| formula | symmetry | system | functional | result |
|---|---|---|---|---|
| CrNi₂Ga₂ | P2/m | - | r²SCAN | mean atomic volume 14 Å³ per atom |
| HgNiO₂ | R3̄m | start: HSE06 | DFT (HSE06) | HSE06 band gap before the G0W0 quasiparticle correction 2.14 eV |
| Sr₃Mo₂Al₃ | Cmcm | - | r²SCAN | ΔEf -0.2 eV/atom |
| TlInSiF6 | Fm-3m | - | r2SCAN+rVV10 | ρ 5.27 g cm⁻³ |